Simulation summary

| crystal | space group | system | theory | remark | result |
|---|---|---|---|---|---|
| silica (SiO₂) | - | primary O recoil, α-quartz type, PKA coordinated by 2 Si, 180-atom supercell, 0 K, recoil direction [0.1 0.09 -0.19 1], 54° from the direction to a bonded neighbor, impact parameter 1.3 Å with the Si atom 1.0 Å ahead, PKA energy 15.7 eV, single trajectory | r2SCAN molecular dynamics | - | potential energy over the perfect crystal's (at 27.39 fs) 11.92 eV; potential energy over the perfect crystal's (at 41.02 fs) 13.04 eV; potential energy over the perfect crystal's (at 62.54 fs) 11.14 eV; potential energy over the perfect crystal's (at 92.5 fs) 11.84 eV; potential energy over the perfect crystal's (at 141.25 fs) 11.02 eV; potential energy over the perfect crystal's (at 208.75 fs) 10.76 eV |
| alumina (Al₂O₃) | - | primary Al recoil, corundum structure, PKA coordinated by 6 O, 190-atom supercell at 0 K, recoil direction [1 -0.12 -0.88 -0.05], 38° from the direction to a bonded neighbor, impact parameter 0.8 Å with the Al atom 2.7 Å ahead, single trajectory, PKA energy 81 eV | RPBE on r2SCAN geometries | not checked against measurements | potential energy over the perfect crystal's (at the trajectory's highest frame) 54.88 eV |
| Si | Fd-3m | recoiling Si atom, bonded to 4 Si, 144-atom cell at 0 K, kicked about 3° off [-3-1-1], 57° from pointing at a bonded neighbour, on a line that passes 0.2 Å from the Si atom 4.5 Å ahead, one trajectory after a recoil of 22.6 eV | r2SCAN molecular dynamics | - | potential energy over the perfect crystal's (at 3.63 fs) 1.17 eV; potential energy over the perfect crystal's (at 5.5 fs) 2.32 eV; potential energy over the perfect crystal's (at 7.42 fs) 3.49 eV; potential energy over the perfect crystal's (at 11.45 fs) 5.04 eV; potential energy over the perfect crystal's (at 16.72 fs) 5.90 eV; potential energy over the perfect crystal's (at 24.66 fs) 10.69 eV |
| magnesium oxide (MgO) | Fm3̄m | primary Mg recoil, PKA coordinated by 6 O, 184-atom supercell, 0 K, recoil direction [-0.1 0.11 -1], 8° from the direction to a bonded neighbor, impact parameter 0.3 Å with the O atom 2.1 Å ahead, single trajectory, PKA energy 97.2 eV | r2SCAN molecular dynamics | - | potential energy over the perfect crystal's (at 3.25 fs) 13.57 eV; potential energy over the perfect crystal's (at 4.5 fs) 34.25 eV; potential energy over the perfect crystal's (at 6.9 fs) 25.94 eV; potential energy over the perfect crystal's (at 10.3 fs) 49.33 eV; potential energy over the perfect crystal's (at 15.1 fs) 33.69 eV; potential energy over the perfect crystal's (at 22.96 fs) 51.15 eV |
| silicon nitride (Si₃N₄) | - | primary N recoil, β-Si₃N₄ structure, PKA off the threefold axes with 3 Si neighbors, 182-atom supercell, 0 K, recoil direction ~3° from [0001] and 34° from the direction to a bonded neighbor, impact parameter 0.1 Å with the N atom 2.9 Å ahead, single trajectory, PKA energy 20.6 eV | HSE06 on r2SCAN geometries | not checked against measurements | potential energy over the perfect crystal's (at the trajectory's highest frame) 16.57 eV |
| silicon carbide (SiC) | F4̄3m | primary C recoil, one 29.7 eV recoil event along [-0.08 -1 -0.75] in a 184-atom cell at 0 K, 4-fold coordinated by Si, launched 33° from the vector to a bonded neighbour, initial line of flight passing 0.5 Å from the C atom 3.0 Å ahead | PBEsol on r2SCAN geometries | not checked against measurements | potential energy over the perfect crystal's (at the trajectory's highest frame) 21.97 eV |
| aluminum nitride (AlN) | P6₃mc | primary N recoil, wurtzite lattice, 4 Al nearest neighbours, simulation cell of 192 atoms at 0 K, initial velocity at roughly 3° to [0001] and 69° to the direction towards a bonded neighbour, along a line passing 0.2 Å from the Al atom 3.1 Å in front, a single 74 eV recoil event | r2SCAN molecular dynamics | - | potential energy over the perfect crystal's (at 2.47 fs) 3.34 eV; potential energy over the perfect crystal's (at 3.54 fs) 6.04 eV; potential energy over the perfect crystal's (at 5.37 fs) 15.49 eV; potential energy over the perfect crystal's (at 7.75 fs) 51.86 eV; potential energy over the perfect crystal's (at 11.95 fs) 22.36 eV; potential energy over the perfect crystal's (at 17.16 fs) 25.03 eV |
| SiGe | F-43m | recoiling Si atom, bonded to 4 Ge, 144-atom cell at 0 K, kicked about 3° off [100], 53° from pointing at a bonded neighbour, on a line that passes 1.8 Å from the Ge atom 4.2 Å ahead, one trajectory after a recoil of 18.8 eV | RPBE on r2SCAN geometries | not checked against measurements | potential energy over the perfect crystal's (at the trajectory's highest frame) 14.08 eV |
| carbon (C) | Fd3̄m | primary C recoil, PKA bonded to 4 C, 184-atom supercell, T = 0 K, recoil about 3° off [110] and 37° from the direction to a bonded neighbor, impact parameter 0.1 Å with the C atom 2.5 Å ahead, single trajectory at a PKA energy of 61.6 eV | r²SCAN | not checked against measurements | potential energy over the perfect crystal's (at the trajectory's highest frame) 52.56 eV |
| HfO2 | - | recoiling Hf atom, monoclinic baddeleyite structure, axes a < b < c, β = 99°, bonded to 7 O, 192-atom cell at 0 K, kicked about 3° off [100], 33° from pointing at a bonded neighbour, on a line that passes 1.1 Å from the O atom 1.7 Å ahead, one trajectory after a recoil of 14.3 eV | HSE06 on r2SCAN geometries | not checked against measurements; may be off, as a trajectory didn't conserve energy well | potential energy over the perfect crystal's (at the trajectory's highest frame) 11.14 eV |
| gallium arsenide (GaAs) | F4̄3m | primary As recoil, PKA coordinated by 4 Ga, 144-atom supercell, 0 K, recoil direction [0.32 -0.48 1], 26° from the direction to a bonded neighbor, impact parameter 1.1 Å with the Ga atom 2.2 Å ahead, single trajectory, PKA energy 17.2 eV | r2SCAN molecular dynamics | - | potential energy over the perfect crystal's (at 59.69 fs) 8.74 eV; potential energy over the perfect crystal's (at 90.6 fs) 12.41 eV; potential energy over the perfect crystal's (at 137.38 fs) 13.44 eV; potential energy over the perfect crystal's (at 204.88 fs) 14.18 eV; potential energy over the perfect crystal's (at 302.38 fs) 13.05 eV; potential energy over the perfect crystal's (at 452.38 fs) 10.64 eV |